First-principles data

According to DFT (r2SCAN), an O atom (bonded to 1 In, 1 Ga and 2 Zn at 1.83 to 2.17 Å) in amorphous InGaZnO4 generated with a cooling rate of 3 K/ps (quenched, defect-free, sample ID 2) (remark: such values missed their lab check; a learned potential made the glass) has a quadrupole coupling C_Q of ¹⁷O of 3.28 MHz and a field-gradient asymmetry η of 0.65. At the HSE06-D3(BJ)//r²SCAN+rVV10 level, Mo(C6H6)2 adsorbed on amorphous SiO2 surface bearing 4.1 OH groups per nm² (A = 1.45 nm² per cell) (remark: not checked against measurements; a structure isn't fully relaxed; one patch of a glass that a learned potential made; the slab has a lower form) shows a molecular adsorption energy (negative if bound) of -1.13 eV.